Calculated properties

Calculations on PbSi2Ge3 [I-4m2] (chemically ordered, Imm2) with MACE-MPA-0 (machine-learned potential) yield a volume of 24.6 Å³/atom.
With DFT-LDA, we obtain for a 2D sheet of CdGeCl6 a computed band gap of 2.51 eV.